Computed values

HfZrO4 (Pc) / RPBE / theoretical band gap 3.78 eV
LaYAl2O6 (P4/mmm) / DFT-PBE / theoretical band gap 3.14 eV
Hg$_2$Zn$_2$Se$_2$TeS (R3m, no. 160) / DFT-HSE06 / theoretical band gap 0.67 eV
BaGaSn4 (P3m1) / DFT-PBEsol / theoretical band gap 0.00 eV
ordered In$_{0.5}$Ga$_{0.5}$O, sheet / DFT-PBEsol / theoretical band gap 0.00 eV
Si3GeSn2 (I-4m2), (100) surface, 8.3 Å film, hydrogen-capped / DFT (LDA) / theoretical band gap 0.86 eV
Al$_3$NPAs (P3m1, no. 156) / rSCAN / theoretical band gap 0.00 eV
chalcopyrite BeSnP$_2$ (110), d$_{slab}$ = 9.5 Å / DFT-PBEsol / theoretical band gap 0.39 eV